Simulation summary

r2SCAN meta-GGA gives a substitutional palladium impurity (PdGe) in diamond-cubic Ge in Fd-3m (experimental lattice constants, q = 0) (remark: the ground state's spin is unsure) a Bader charge of Ge (mean over 4 atoms 4.1 Å from the defect's centre) of -0.01 e and a Bader charge of Ge (one atom 4.2 Å from the defect's centre) of -0.01 e.